Simulation summary

Within HSE06 + Boltzmann transport with a constant relaxation time, B33 TiNi [Cmcm] (r2SCAN structure, axes a < c < b) (remark: the same calculation in r2SCAN missed its lab check on Hall coefficients for a constant mean free path) is found to have an ordinary R_H at 295 K (H ∥ a, low-field limit, negative if electron-like) of -7.30 ×10⁻¹⁰ m³/C, an ordinary low-field Hall coefficient R_H for B ∥ b at 295 K (negative for electrons) of 1.07 ×10⁻¹⁰ m³/C, a weak-field ordinary Hall constant at 295 K for a c-axis field (positive if hole-like) of -5.35 ×10⁻¹⁰ m³/C and a direction-averaged initial slope dρ_H/dB of the ordinary Hall resistivity at 295 K (negative if electron-like) of -3.86 ×10⁻¹⁰ m³/C.